First-principles data

TiMo2Ni9 in R3m, -1% uniaxial strain along [0001] | PBE | D(E) averaged from about 0.4 eV below to about 0.4 eV above E_F 0.900 states/eV per atom
GeSiO4 in Cmmm, -2.4% uniaxial strain along [100] | r2SCAN | V/N 8.4 Å3/atom